First-principles data

- Ba4Zn2N2SbAs in Pm: PBEsol V/N 27 Å3/atom